Calculated properties

Within MACE-MPA-0 (machine-learned potential), SrPbHfTiO6 [I-4] (remark: doubtful: the cell and its end members may not have kept one structure) is found to have a Sr₂HfTiO₆–Pb₂HfTiO₆ mixing energy (I4/m endmembers as reference) of -6.778 meV/atom.